When ZrSrNa₂Cl₈ (space group P2/m, no. 10) is calculated with HSE06, the computed band gap is 3.93 eV.

When SnAgYTe₃ (space group Cmcm, no. 63) is calculated with r²SCAN+rVV10, the energy above hull (E_hull) is 54 meV per atom, the cohesive energy per atom is 3.85 eV per atom, the density ρ is 6.63 g/cm^3 and the E_form (SOC) is -0.754 eV per atom.

We ran r2SCAN on Ta₂SnSrO₇ (space group I4̄m2, no. 119) and found that its average volume of strontium atoms by Bader partitioning is 15.4 Å³, its average volume of tin atoms by Bader partitioning is 25.1 Å³, its average volume of tantalum atoms by Bader partitioning is 9.1 Å³ and its average volume of oxygen atoms by Bader partitioning is 15.0 Å³.

When Cu2CdGeSe3S (space group Cm) is calculated with r2SCAN, the number of electrons in occupied 4p states per Ge atom is 2.2, the number of electrons in occupied 4p states per Se atom is 4.7, the occupied Se 4p band centre relative to the VBM is -3.63 eV, the number of electrons in occupied 3p states per S atom is 4.8 and the occupied S 3p band centre relative to the VBM is -4.21 eV.

When PtAuS₂O₈ (space group C2/m, no. 12) is calculated with HSE06, the computed band gap is 1.72 eV.

When TaAc₂NaS₆ (space group R3̄, no. 148) is calculated with r²SCAN+SOC, the valence-band spin splitting Δ_v is 0.00 meV, the k-linear spin-splitting coefficient of the valence band is 0.00 eV Å, the conduction band spin-splitting energy is 0.00 meV and the conduction-band spin-splitting coefficient α is 0.00 eV Å.

When AgCeCl₅ (space group C2/c, no. 15) is calculated with r²SCAN+rVV10, the hole effective mass m_h* at 14° from [001] is 3.1 mₑ, the m_h* (∥ b) is 9.7 mₑ and the effective hole mass along a direction tilted 14° from the normal to the b–c plane is 13 mₑ.

We ran r2SCAN on Ti4NbRh3 (space group P4/mmm) and found that its plasma frequency ω_p is 3.95 eV, its Fermi velocity v_F (rms) is 3.09 ×10⁵ m/s, its λ × ρ_0 is 10.6 ×10⁻¹⁶ Ω m², its minimum plasma frequency is 2.33 eV, its maximum plasma frequency is 4.55 eV and its ρ × λ (best axis) is 8.13 ×10⁻¹⁶ Ω m².